DFT results

DFT-PBE predicts that SnSi$_{7}$Ge$_{8}$ in #8 (+1.2% biaxial strain in the (100) plane) has a longest distance from Ge to its first shell of neighbours of 2.660 Å and a strain normal to the (100) plane of -0.417 %.